The band of the Si-O stretch of OH bonded to Si (3 modes per cell) at the reacting site before the step O-H* + HfCl4 → O-HfCl3* + HCl on Si(100)-(2×1) with coadsorbed OH and H (one pair per dimer, all OH along one edge of the dimer row) (1.2 nm² supercell) was studied in r2SCAN+rVV10, where its harmonic wave number of the lowest-energy mode in the band equals 801 cm-1 and its upper end of the band's harmonic frequency range equals 821 cm-1.

The band of the torsion of OH bonded to Si (2 modes per cell) at the reacting site before the step Zr-O-H* + HfCl4 → Zr-O-HfCl3* + HCl (earlier: ZrCl4 binds at O-H and loses Cl as HCl, then H2O replaces the grafted group's Cl with OH, releasing HCl (three times)) on α-cristobalite SiO2(101) surface with 4.9 single silanol groups per nm² (1.6 nm² supercell) was studied in r2SCAN+rVV10 (remark: such values missed their lab check in r2SCAN+rVV10), where its harmonic wave number of the lowest-energy mode in the band equals 812 cm-1, its upper end of the band's harmonic frequency range equals 833 cm-1, its ω_harm for an E-field along the surface normal equals 812 cm-1 and its harmonic vibrational wavenumber for polarisation in the surface plane equals 823 cm-1.

The band of the antisymmetric N-H stretch of weakly hydrogen-bonded NH2 bonded to Si (2 modes per cell) at the reacting site after the step N-H* + HfBr4 → N-HfBr3* + HBr on β-Si3N4(0001) (NH2: 6.0 nm⁻², NH: 6.0 nm⁻²) (1.5 nm² supercell) was studied in r2SCAN+rVV10 (remark: such values missed their lab check in r2SCAN+rVV10; the product may have lower forms), where its harmonic wave number of the lowest-energy mode in the band equals 3563 cm-1 and its upper end of the band's harmonic frequency range equals 3583 cm-1.

The band of the wag of CH2 bonded to C and N (mixed with the umbrella of CH3 bonded to C; 4 modes per cell) at the reacting site after the step Hf(NEtMe)4 → Hf(NEtMe)3* + NEtMe* on bare buckled-dimer Ge(100)-p(2×2) surface (1.3 nm² supercell) was studied in r2SCAN+rVV10 (remark: the product may have lower forms), where its harmonic wave number of the lowest-energy mode in the band equals 1363 cm-1 and its upper end of the band's harmonic frequency range equals 1375 cm-1.

Within r2SCAN+rVV10, the band of the antisymmetric C-H stretch of CH3 bonded to N (the highest in wavenumber of 3 such; 9 modes per cell) at the reacting site after the step Hf(NMe2)4 → Hf(NMe2)3* + NMe2* on O/Ru(0001) at θ = 1/4 ML, hcp hollow sites, (2×2) (1.0 nm² supercell) (remark: such values missed their lab check in r2SCAN+rVV10; the product may have lower forms) is found to have a harmonic wave number of the lowest-energy mode in the band of 3031 cm-1 and an upper end of the band's harmonic frequency range of 3127 cm-1.

Within r2SCAN+rVV10, the band of the skeletal bend at CH bonded to two C and Rh (the 2nd highest in wavenumber of 3 such; 2 modes per cell) at the reacting site before the step C5H5* + H* → CpH (earlier: CpH dissociates at a bond to H) on bare Rh(111) (1.0 nm² cell) (remark: such values missed their lab check in r2SCAN+rVV10) is found to have a harmonic wave number of the lowest-energy mode in the band of 591 cm-1 and an upper end of the band's harmonic frequency range of 615 cm-1.

The band of the symmetric C-H stretch of CH3 bonded to C (2 modes per cell) at the reacting site after the step Ru(dmbd)(CO)3 → Ru(dmbd)(CO)2* + CO* (dmbd = 2,3-dimethylbutadiene) on clean Mo(110) surface (1.1 nm² supercell) was studied in r2SCAN+rVV10 (remark: such values missed their lab check in r2SCAN+rVV10; the product may have lower forms), where its harmonic wave number of the lowest-energy mode in the band equals 2992 cm-1 and its upper end of the band's harmonic frequency range equals 3015 cm-1.